Calculated properties

- HfV2Ag2 [Cmcm]: HSE06 (remark: doubtful: the cell and its end members may not have kept one structure) formation energy referenced to the I4/mmm phases of V<sub>3</sub>Ag<sub>2</sub> and Hf<sub>3</sub>Ag<sub>2</sub> 12.23 meV per atom